First-principles data

- zinc-blende SiGe [F-43m], missing Si atom adjacent to B incorporated on the Ge sublattice, an ordered alloy, charge 0, spin 1/2, about Cs symmetry, nucleus: Si with 4 Ge at 2.40 to 2.41 Å, 6.06 Å from the atom with the most spin: PBEsol on HSE06 geometries (remark: the isotropic part lacks core polarization) isotropic ²⁹Si hyperfine parameter A_iso -13.4 MHz, anisotropic HF interaction constant b for ²⁹Si (defined by A∥ = a + 2b) -1.34 MHz
- hexagonal SrIn3 [P63/mmc], r2SCAN lattice parameters and atomic positions: LAK a-axis ρ₀λ figure of merit in the constant-mean-free-path approximation 17.1 ×10⁻¹⁶ Ω m², product of bulk resistivity and electron mean free path for current along c, with constant mean free path 10.1 ×10⁻¹⁶ Ω m², resistivity times electron mean free path (same λ for all states, from the directional mean of the conductivity) 13.9 ×10⁻¹⁶ Ω m²
- SiF2I* → SiFI* + F* step on the Ni-terminated δ-Ni2Si(100) slab (axes b < a < c): r²SCAN+rVV10//rev-vdW-DF2 (remark: the same calculation in rev-vdW-DF2 missed its lab check; a bond is so stretched that an adsorbate may be little more than its pieces) transition-state energy relative to the adsorbed reactant 1.38 eV
- gas-phase dissociative electron attachment e⁻ + Rh(hfac)(CO) → Rh(CO) + hfac⁻, hfac: hexafluoroacetylacetonato: r²SCAN-D4//ωB97X-D3(BJ) (remark: not checked against measurements) 0 K thermochemical threshold energy -0.10 eV
- Ru3Mn surface alloy on Ru(0001), confined to the top layer: DFT (PBEsol) (remark: the added element's arrangement is assumed) ε_d (surface-layer Mn, E_F = 0) -0.55 eV, ε_d (surface-layer Ru, E_F = 0) -1.44 eV
- Ga,F-codoped t-Hf0.5Zr0.5O2 (P42/nmc) with 6.25% Ga on the cation sublattice and 3.12% F on the anion sublattice, σ = 0, single SQS configuration, Hf15Zr15Ga2O62F2: HSE06 hybrid DFT (remark: not checked against measurements; the tetragonal cell is distorted, and is tetragonal only on average) calculated energy gap (counting any defect levels) 5.9 eV
- orthorhombic scandium monosilicide (ScSi) [Cmcm], interstitial O: RPBE (remark: not checked against measurements) relative formation energy of O (most stable site = 0) under extreme Sc-rich conditions, at which a native defect forms at no energy cost 1.34 eV, relative formation energy of O (most stable site = 0) under extreme Si-rich conditions, at which a native defect forms at no energy cost 0.00 eV, formation energy above that of the most favorable O site, for chemical potentials at the middle of their allowed range 0.00 eV
- β-trisilicon tetranitride [P63/m], P incorporated on the Si sublattice adjacent to B incorporated on the Si sublattice, in the q = 0 charge state: r2SCAN meta-GGA (remark: such values missed their lab check) N 1s binding energy shift relative to defect-free bulk in the initial-state approximation (single atom 0.9 Å from the defect centre) 0.47 eV, ΔE_B(N 1s) relative to the perfect crystal (initial state, mean of 2 atoms 2.1 Å from the defect centre) -0.30 eV, ΔE_B(N 1s) relative to the perfect crystal (initial state, mean of 2 atoms 2.2 Å from the defect centre) 0.86 eV, Si 2p binding energy shift relative to defect-free bulk in the initial-state approximation (single atom 2.6 Å from the defect centre) 0.09 eV, Si 2p binding energy shift relative to defect-free bulk in the initial-state approximation (single atom 2.7 Å from the defect centre) 0.04 eV, N 1s binding energy shift relative to defect-free bulk in the initial-state approximation (single atom 2.9 Å from the defect centre) -0.39 eV
- low-density amorphous InGaZnO4 (5.24 g/cm³), In atom (with a share of the trapped electrons; neighbours O at 2.15, 2.23 and 2.40 Å; nearest metal Zn at 2.63 Å; 3.1 Å from the defect) at interstitial H (charge -1; as a hydroxyl; nearest metals Zn at 2.4 Å, Zn at 2.5 Å, Zn at 2.6 Å, In at 3.1 Å and Ga at 3.3 Å): r2SCAN meta-GGA (remark: not checked against measurements; a learned potential made the glass; metals trap two of the electrons, and in HSE06 such forms are almost never as stable as charge +1; includes a lasting rearrangement of the glass; without the cell's charged background, about 0.2 eV higher per unit of positive charge; with the core hole its sign may differ) ΔE_B(In 1s, initial state) with respect to the pristine-film In average 0.41 eV, initial-state chemical shift of the In 1s XPS binding energy from the same atom's defect-free value 0.60 eV
- H-for-O substitution at the (010)-plane 180° ferroelectric domain wall in o-phase (Pca2_1) HfO2, Pbca-like wall, tetragonal distortion reversed, polar layers in registry, charge state +1, defect at (0.25, 0.25, 0.25) in the nonpolar parent cell, 4-fold coordinated O site, one defect per 53 Å² of wall area: r²SCAN+rVV10 shortest bond length of H at its most favourable position at the domain wall 2.10 Å, Q_B(H), lowest-energy site at the wall -0.65 e, distance from H to its nearest bonded neighbour in the preferred domain 2.10 Å, net Bader charge of H in the lower-energy domain -0.65 e
- MeSH adsorbed on bare TiN(100), 0.86 intact molecules per nm²: rev-vdW-DF2 (remark: the same calculation in r2SCAN+rVV10 missed its lab check) adsorption energy, negative when adsorption is favourable -0.72 eV
- gas-phase reaction SiMe2(NMe2)2 + HF → SiMe2F(NMe2) + HNMe2: r²SCAN-D4//PBE0-D3(BJ) (remark: not checked against measurements) ΔH_298K for the reaction -97.4 kJ/mol
- carbon–niobium neutral-atom pair in isolation, lowest electronic state found, classical scattering, repulsive part of the potential, vs. center-of-mass energy: scalar-relativistic CCSD(T) (remark: not checked against measurements) MTCS at 100 eV 2.43 Å², MTCS at 300 eV 1.45 Å², MTCS at 1000 eV 0.675 Å², MTCS at 3000 eV 0.294 Å²
- gas-phase reaction Zr(MeCp)2Me(OMe) → Zr(MeCp)2HMe + HCHO: transition-state theory on r²SCAN-D4//PBE0-D3(BJ) (remark: not checked against measurements; the saddle lies below the separated products) log10[k∞(200 °C)/s⁻¹] -13.3, log10[k∞(300 °C)/s⁻¹] -8.8, log10[k∞(400 °C)/s⁻¹] -5.6
- amorphous TiO2 with 4.1 OH per nm², reaction [C5H7O2]* + MoCl5 → Cl* + [C5H7O2]MoCl4* at a full inhibitor layer of acetylacetone (enol) (bound by Hacac + OH* → C5H7O2* + H2O; 2.0 per nm²), 1.46 nm² cell, gas at 10 Pa: transition-state theory on rev-vdW-DF2//r²SCAN+rVV10 (remark: not checked against measurements; from a constrained structure, not a true saddle; in the adsorbed product the ligand only bridges to the surface; one patch of a glass that a learned potential made; the constraint may raise the top; the product can fall back, so it assumes a further step that takes 1 s; with estimated vibrations) log10 of the net rate per site in s⁻¹ at 250 °C, ignoring competing reactions -6.0, log10 of the net rate per site in s⁻¹ at 400 °C, ignoring competing reactions -7.8, log10 of the net rate per site in s⁻¹ at 550 °C, ignoring competing reactions -9.0
- subsurface interstitial O under the Ni/Si-terminated NiSi(111) surface, axes b < a < c, the most weakly bound atom of an adsorbed layer of 5.2 O atoms/nm² (4 per cell), with the others left on the surface, most stable site 2.15 to 4.3 Å deep: r²SCAN+rVV10 on rescaled rev-vdW-DF2 geometries (remark: the same calculation in rev-vdW-DF2 missed its lab check on pure metals; the layer reconstructs the surface, and other reconstructions may be lower) energy difference ΔE with respect to O at the surface adsorption site 2.75 eV